Computed values

Task: estimate the DFT-r2SCAN result for a pair made of carbon at the aluminum position and lanthanum at the aluminum position in α-alumina in R-3c (charge +1, C1 symmetry, atom: the defect's C, with 3 O as neighbours).
Answer: single-atom (Einstein) wavenumber (stiffest axis, with all other atoms held) 1266 cm-1, single-atom (Einstein) wavenumber (middle axis, with all other atoms held) 1231 cm-1 and single-atom (Einstein) wavenumber (softest axis, with all other atoms held) 718 cm-1

Q: What does HSE06 ΔSCF on r2SCAN geometries give for a Ga atom (neighbours O at 1.84, 1.86 and 1.95 Å; H at 1.56 Å; nearest metal Zn at 2.81 Å; 1.56 Å from the defect) at an O vacancy holding two H (charge 0; as two H on metals; the missing O was bonded to 1 In, 1 Ga and 1 Zn; nearest metals Ga at 1.7 Å, Zn at 2.1 Å, In at 2.3 Å, Ga at 3.3 Å and Ga at 3.7 Å) in amorphous In-Ga-Zn-O (In:Ga:Zn = 1:4:1) (remark: not checked against measurements; a learned potential made the glass)?
A: The core-level Ga 2p binding-energy shift (relative to its element's mean in the defect-free film) is 0.12 eV.

Q: What does r2SCAN ΔSCF on r2SCAN+rVV10 geometries give for a C atom (in C10H14CuO4; bonded to 3 H and C; one of 4 alike) of the adsorbed product of the step Cu(acac)2 → Cu(acac)* + acac* on bare (111)-oriented copper surface (coverage 1.14 per nm²) (remark: not checked against measurements; the product may have lower forms; the hole is probably overscreened in this small cell)?
A: The core-level C 1s binding-energy shift (relative to C bonded to 4 H in gaseous CH4, after adding the adsorbate-free surface's work function) is -1.09 eV and the final-state (screening) part of the C 1s shift (relative to C bonded to 4 H in gaseous CH4, after adding the adsorbate-free surface's work function) is -2.59 eV.

Q: What does DFT-r2SCAN give for carbon interstitial close to the amorphous HfO2/amorphous InGaZn4O7 interface (4.3 Å into the amorphous HfO2 from interface 1, bonded to 3 O at charge +4, bonded to 1 Hf + 2 O at charge +2) (remark: one site in one model; shallow levels aren't counted; includes a wider rearrangement of the stack)?
A: The stable charge across the gap of amorphous InGaZn4O7 is 4 e.

Q: What does DFT-HSE06 give for interstitial H near the SiO2/GaN(1-100) interface (3.5 Å into the amorphous SiO2 from interface 2, bonded to 1 O at charge +1, bonded to 1 Si at charge -1) (remark: one site in one model; its depth differs with its charge; this method missed its lab check)?
A: The effective correlation energy U (charge 0) is -3.20 eV.

Q: What does DFT-PBEsol give for rock-salt-structured SrO with Sr-site Mg substitution (1 in 16 f.u.) (stress-free, space group R3m) (remark: not checked against measurements)?
A: The lowest zone-center optical phonon (32-atom cell, no LO-TO splitting) is 75 cm-1 and the highest zone-center optical phonon (32-atom cell, no LO-TO splitting) is 430 cm-1.

Task: estimate the DFT-r2SCAN result for As-site O at a perfect 60° dislocation with As core in gallium arsenide in F-43m (Burgers vector 1/2⟨110⟩, line along ⟨110⟩, glide plane (111), core structure: glide set, with a 5/7 ring and a single period, one defect per 16.0 Å of line) (remark: not checked against measurements; includes the potential of a charged line, which depends on the cell).
Answer: transition level above the bulk valence band (+1/-1, at the core) 0.59 eV

Q: What does r2SCAN-D4//rev-vdW-DF2 give for gaseous MnC8H28N2Si4 in the saturated vapor over solid Mn2(C4H14NSi2)4 (C4H14NSi2 has SMILES C[SiH](C)[N-][SiH](C)C) (molecular crystal, space group P-1, 1 formula unit per primitive cell) (remark: the same calculation in rev-vdW-DF2 missed its lab check on differences between like compounds; melting and decomposition are ignored; this method overstates metal-organics' vapor pressures, on average over tenfold; the crystal's bond lengths may be wrong, to judge by measurements; a very soft mode may overstate the entropy and pressure)?
A: The mole fraction (at the temperature where the vapor pressure is 1 Torr) is 0.014.

Task: estimate the PBEsol on rescaled r2SCAN geometries result for an unsupported (001) film with a thickness of 1.11 nm, made of nickel monosilicide in Pnma (16 atomic layers, both faces Si-terminated and cut 0.59 Å above the next Ni layer, with 5.9 Cl atoms/nm² adsorbed in an ordered layer on the top face, 300 K, current along [010]) (remark: not checked against measurements).
Answer: ballistic conductance per width 8.51 G₀/nm, ballistic conductance per cross-sectional area 0.593 ×10¹⁵ S/m², ratio to the bulk's ballistic conductance per area 1.03, ratio to the bulk's conductivity (at the same constant relaxation time) 0.859 and ratio to the clean film's ballistic conductance (along the same crystal direction) 1.12

Q: What does HISS give for N on O's site in HfO2 in Pca21 (on the O site with 4 Hf neighbours at a mean 2.18 Å, net spin 0 μB at charge +7 and 1 μB at charge +6) (remark: it has rearranged away from the named sites; a lower electronic state was found; one charge is never the lowest (negative U); an unsure charge correction; one vibration describes it poorly; a lower structure may be missing; such values missed their lab check)?
A: The Huang Rhys factor (charge +7, from the geometry of charge +6) is 54, the effective phonon energy (charge +7, along the +7/+6 configuration coordinate) is 57 meV, the Huang Rhys factor (charge +6, from the geometry of charge +7) is 160 and the effective phonon energy (charge +6, along the +7/+6 configuration coordinate) is 25 meV.

Task: estimate the DFT-HSE06 result for a pair made of a carbon-on-silicon antisite defect and fluorine at the carbon position in 4H-silicon carbide (on the hexagonal site of Si and the quasi-cubic site of C, net spin 0 μB at charge +1 and 1 μB at charge 0) (remark: may be a broken-symmetry spin state; such values missed their lab check).
Answer: relaxation energy (charge +1, from the geometry of charge 0) 0.63 eV and relaxation energy (charge 0, from the geometry of charge +1) 0.74 eV

Q: What does r2SCAN on HSE06 geometries give for Co on Ti's site in tetragonal SrTiO3 in I4/mcm (charge -1, spin 2, about C1 symmetry, nucleus: O with 1 Ti at 1.87 Å, 1 Co at 2.01 Å and 4 Sr at 2.68 to 2.80 Å, 2.01 Å from the atom with the most spin, mean of 4 alike) (remark: the ground state is unsure; some of the distortion may be the host's own; in a test radical the isotropic part was over 25% off the all-electron value)?
A: The isotropic ¹⁷O hyperfine coupling a is -16.6 MHz and the axial ¹⁷O hyperfine coupling b (A∥ = a + 2b) is -3.22 MHz.